DFT results

We ran LDA on AbC CaB-stacked PtSSe on SnS₂, with PtSSe ordered Se-Pt-S from the bottom (site order bottom to top, uppercase = anion, coherently strained layers) (remark: not checked against measurements) and found that its bilayer energy minus that of the AbC AbC stacking sequence is 87.73 meV per unit cell, its interlayer distance between facing atomic planes is 3.666 Å and its electrostatic potential offset between vacuum plateaus (top minus bottom) is -739.1 mV. When a bilayer of SnSSe (Se-Sn-S from the bottom) on SnSe2 midway between AbC AbC and AbC BcA stacking (sites lettered from the bottom, anions in capitals, strained to a common lattice) is calculated with rev-vdW-DF2 (remark: not checked against measurements; sensitive to the choice of valence shells), the bilayer energy minus that of the AbC AbC stacking sequence is 31.76 meV per unit cell and the interlayer distance between facing atomic planes is 3.164 Å. We ran rev-vdW-DF2 on a bilayer of PtSSe (S-Pt-Se from the bottom) in AbC BcA stacking (stacking notation starts at the bottom, capitals mark anions) (remark: not checked against measurements; sensitive to the choice of valence shells) and found that its bilayer energy minus that of the AbC AbC stacking sequence is 52.17 meV per unit cell and its interlayer distance between facing atomic planes is 3.013 Å. When a parallel bilayer of CdI2-type ZnCl2 on HfS2 midway between AbC AbC and AbC BcA stacking (sites lettered from the bottom, anions in capitals, strained to a common lattice) is calculated with rev-vdW-DF2 (remark: not checked against measurements), the bilayer energy minus that of the AbC AbC stacking sequence is 15.95 meV per unit cell, the interlayer distance between facing atomic planes is 3.146 Å and the electrostatic potential offset between vacuum plateaus (top minus bottom) is 72.1 mV.